Crystal  Symmetry  Functional  Result
tetragonal Al3Pt4Sr2Ge  P-4m2  r²SCAN  spectral width of the hyperbolic regime 0.00 eV; avg. Im ε_inter for λ from 800 to 2500 nm 36
tetragonal BiMnCs  P4/nmm  r²SCAN  TMF 641 K; paramagnetic Curie–Weiss temperature -951 K; magnon energy bandwidth 69 meV; slowest magnon speed 6.3 km s⁻¹
tetragonal Cs2GeCl4  I4/mmm  r²SCAN  r2SCAN-calculated gap in the absence of spin-orbit effects 1.67 eV
trigonal YPbLiF6  P-31c  r2SCAN + spin-orbit coupling  SOC-induced valence-band spin splitting 0.00 meV; coefficient α of the SOC-induced valence-band spin splitting 0.00 eV Å; spin splitting of the conduction band 0.00 meV; k-linear conduction-band spin-splitting coefficient 0.00 eV Å
monoclinic NiMgF5  C2/c  r2SCAN+U  volume 12 Å³/atom
monoclinic Nb5ZrC6  C2/m  r²SCAN  volume 12 Å³/atom
NiCo2Mn3(PO4)6  P1  r2SCAN+U  electron band mass 1.10 m₀
MgSO4  Pmn21  r²SCAN  energy separation between the two highest valence bands 0.21 eV
YMgPt2Ga4  Amm2  r²SCAN  DOS at the Fermi level (SOC included) 0.32 per eV per atom
orthorhombic ZnRhRuZr  Pmmm  r²SCAN  imaginary part of the dielectric constant due to interband transitions at 0.5 eV 55; imaginary part of the dielectric constant due to interband transitions at 0.75 eV 33; imaginary part of the dielectric constant due to interband transitions at 1 eV 20; imaginary part of the dielectric constant due to interband transitions at 1.25 eV 19; imaginary part of the dielectric constant due to interband transitions at 1.5 eV 15; imaginary part of the dielectric constant due to interband transitions at 2 eV 19
orthorhombic BiSnAg6  Pmm2  r²SCAN  density of states at the Fermi level 0.25 per eV per atom
orthorhombic SnRhAuS3  Cmcm  r²SCAN  real part ε1 of the complex permittivity for 633 nm light 8.7; optical dielectric constant (imaginary part, 633 nm) 14
Fe6Al2B  Fm-3m  r²SCAN  plasma frequency 4.81 eV; root mean square (RMS) electron velocity on the Fermi surface 3.59 ×10⁵ m/s; ρλ 9.90 ×10⁻¹⁶ Ω m²; transport spin polarisation 48 %
rhombohedral PdNi8Ca3  R-3m  r²SCAN  average Bader volume of Ca 12.5 Å3; average Bader volume of Ni 14.7 Å3; average Bader volume of Pd 21.3 Å3
monoclinic C9H6IN  P2_1/c  r2SCAN+rVV10  energy separation between the two highest valence bands 0.02 eV
orthorhombic TiHf2N3  Immm  HSE06  calculated bandgap 0.0 eV